Computed values

At the MS2 level, a Cl-on-Se substitution (Cl_Se) (site 2 of 4) in Nb2WMoSe8 (No. 25) (sublattice concentration 1/16) shows a density of states within about 0.4 eV of the Fermi level of 0.310 states/eV per atom.
According to LDA, a Ti-on-Ga substitution (Ti_Ga) in InGaPSb (No. 160) (sublattice concentration 1/7) has a density of states within about 0.4 eV of the Fermi level of 0.307 states/eV per atom.
According to r²SCAN, a neutral Si-on-Nb antisite in NbSi2 (P3212) (27-atom cell) has a density of states within about 0.4 eV of the Fermi level of 0.297 states/eV per atom.
At the r2SCAN+rVV10 level, ThCr2Si2-type YIr2Si2 shows a density of states within about 0.4 eV of the Fermi level of 0.291 states/eV per atom.